According to r2SCAN+rVV10, Mg6GeO8 (Fm-3m, no. 225) (+0.8% biaxial strain in the (001) plane) has a computed direct gap Eg,dir of 5.054 eV. According to HISS, C11H17NO3 (P1, no. 1) has a computed direct gap Eg,dir of 6.357 eV.